Computed values

[DFT (r2SCAN)] InAl7P4As4 [Pm], P-site Ge (site 2 of 4), 1/16 substitution: substitution energy E_sub = 2.51 eV
[DFT (PBEsol)] InBi (indium monobismuthide) [P4/nmm], Bi-site P, 1/16 substitution: substitution energy E_sub = 0.49 eV
[DFT (r2SCAN)] Ba4PdZn3 [Pmm2], In substituting for Zn (site 3 of 3), 1 in 12: substitution energy E_sub = -0.68 eV
[DFT (PBEsol)] AuAg3 [I4/mmm], Au-site Hg, 1/8 substitution (remark: doubtful): substitution energy E_sub = 0.01 eV
[r²SCAN+D3(BJ)-ATM+SOC] Al3N2P [Cm], Al-site Si (site 5 of 6), 1/36 substitution (remark: doubtful: the cell isn't fully relaxed): substitution energy E_sub = 1.40 eV
[r²SCAN+rVV10] NiPt [C2/m], Ni-site Zn (next to 4 Ni and 8 Pt), 1/16 substitution (remark: doubtful: it includes the strain energy of another functional's geometry): substitution energy E_sub = -0.80 eV
[DFT (PBEsol)] Cr4ZnC2P [P-6m2], Zn-site Cd, 1/4 substitution (remark: doubtful: the cells may be in different spin or electronic states, so their differences needn't come from the stated change): substitution energy E_sub = 0.36 eV
[DFT (r2SCAN)] CoTeBr [Cm], Te-site Cl, 1/12 substitution (remark: doubtful: it includes the strain energy of another functional's geometry): substitution energy E_sub = -0.60 eV
[DFT (r2SCAN)] GaSF, Ge substituting for Ga in a sheet, 1 in 12: substitution energy E_sub = 2.15 eV
[hybrid DFT (HSE06)] chalcopyrite zinc germanium diarsenide, Ge-site In, 1/10 substitution (remark: doubtful: it includes the strain energy of another functional's geometry): substitution energy E_sub = 0.48 eV
[DFT (r2SCAN)] HfZrTaSe6 [P3m1], Se-site Te (site 2 of 6), 1/24 substitution (remark: doubtful: it includes the strain energy of another functional's geometry): substitution energy E_sub = 0.98 eV
[N12] Al2PSb [Pmc21], Pb substituting for Al (site 2 of 2), 1 in 16: substitution energy E_sub = 1.41 eV
[r²SCAN+rVV10] Pt2CuAl2 [P4/mbm], Pt-site Au, 1/12 substitution: substitution energy E_sub = 1.53 eV
[PET-OMat-S (machine-learned potential)] VPt4SSe9 [P3m1], Se-site Sb (site 8 of 9), 1/27 substitution (remark: doubtful: it includes the strain energy of another functional's geometry): substitution energy E_sub = 0.48 eV
[hybrid DFT (HSE06)] InS (indium(II) sulfide) [Pnnm], In-site Ga, 1/16 substitution (remark: doubtful: it includes the strain energy of another functional's geometry): substitution energy E_sub = -0.02 eV
[hybrid DFT (HSE06)] TiNb10 [C2/m], Nb-site Ta (site 1 of 5), 1/30 substitution (remark: doubtful: it includes the strain energy of another functional's geometry): substitution energy E_sub = -0.02 eV
[r²SCAN+SOC] LaPt4Pd [P-6m2], Pd-site In, 1/6 substitution (remark: doubtful: it includes the strain energy of another functional's geometry): substitution energy E_sub = -0.10 eV
[r²SCAN+SOC] Ti2Hf2MoC5 [R-3m], Hf-site Sc, 1/8 substitution (remark: doubtful: it includes the strain energy of another functional's geometry): substitution energy E_sub = 0.41 eV
[DFT (r2SCAN)] La4GaSn3 [Pmm2], Zn substituting for Ga, 1 in 4: substitution energy E_sub = 0.79 eV
[PBEsol+D3] SrBi2Al2O7 [R32], Al-site Si, 1/8 substitution (remark: doubtful: it includes the strain energy of another functional's geometry): substitution energy E_sub = 0.59 eV
[DFT (PBEsol)] Hf3Zr2C2N3 [Cm], C-site B (next to 3 Hf and 3 Zr), 1/6 substitution: substitution energy E_sub = 1.03 eV
[hybrid DFT (HSE06)] antiferrodistortive strontium titanium oxide, Ti-site Cu, 1/8 substitution (remark: doubtful: it includes the strain energy of another functional's geometry): substitution energy E_sub = 11.62 eV
[DFT (LDA)] ZrSiS (zirconium silicon sulfide) [P4/nmm], Si-site Zn, 1/8 substitution (remark: doubtful: it includes the strain energy of another functional's geometry): substitution energy E_sub = 0.78 eV
[r²SCAN+rVV10] Ca2Ir4InGe3 [C222], Pt substituting for Ir (site 1 of 3), 1 in 12: substitution energy E_sub = -0.25 eV
[SevenNet-l3i5 (machine-learned potential)] FeCo3Ni [R3m], Fe-site Cr, 1/7 substitution: substitution energy E_sub = 0.04 eV
[DFT (r2SCAN)] Hg2ZnSTe2 [Cm], Te-site Se (site 2 of 4), 1/12 substitution: substitution energy E_sub = -0.39 eV
[PET-OMat-S (machine-learned potential)] SrSnO3 (strontium tin oxide) [Imma], Sr-site Rb, 1/6 substitution: substitution energy E_sub = 4.62 eV
[hybrid DFT (HSE06)] Ga4N2PAs [Pm], Ga-site Zn (site 1 of 4), 1/16 substitution (remark: doubtful: it includes the strain energy of another functional's geometry): substitution energy E_sub = 0.62 eV
[PET-MAD-S 1.6 (machine-learned potential)] CaYPd4In2 [P-6m2], Ca-site Ba, 1/4 substitution: substitution energy E_sub = 0.64 eV
[DFT (PBEsol)] Si2GeSn [R3m], Sn-site Bi (site 1 of 2), 1/8 substitution: substitution energy E_sub = 1.09 eV
[SevenNet-0 (machine-learned potential)] Sr2ZnAl3 [Cm], Sr-site La (site 2 of 2), 1/8 substitution: substitution energy E_sub = -0.59 eV
[optB88-vdW] SnGe6Se3Te4 [Cm], In substituting for Sn, 1 in 4 (remark: doubtful: it includes the strain energy of another functional's geometry): substitution energy E_sub = 0.15 eV